1. trilithium bismuthide (Li3Bi) (Fm-3m), P = 2 GPa: r²SCAN volume 18 Å³ per atom
2. Hf2LaNaO6 (I-42m): r²SCAN hole mass (harmonic mean over directions) 1.196 m_e
3. rocksalt lead monotelluride (Fm-3m): PET-MAD-S 1.6 (machine-learned potential) longitudinal speed of sound in a polycrystal 2.877 km/s, transverse speed of sound in a polycrystal 1.595 km/s, elastic Debye temperature 161.5 K; vs expt.: longitudinal speed of sound 2910 m/s (300 K, ultrasonic pulse-echo), transverse speed of sound 1559 m/s, Debye temperature 128 K
4. orthorhombic caustic soda, starting from the Cmcm structure: PBE0 calculated band gap 5.3 eV